Computed values

Q: What does PET-OMat-S (machine-learned potential) give for MoTiN2 [P4/mmm]?
A: The bulk modulus is 280 GPa.

Task: estimate the PET-OMAD-S (machine-learned potential) result for tetragonal Pb4CCl4 [I4/mmm].
Answer: bulk modulus 48 GPa

Q: What does LDA give for wurtzite BN?
A: The bulk modulus is 394 GPa.
In experiments on BN (P63mc), the bulk modulus is 400 GPa (wurtzite, 300 K).

Task: estimate the r2SCAN result for ThSn3 [Pm-3m] (on the lattice of ThRh3).
Answer: bulk modulus 393 GPa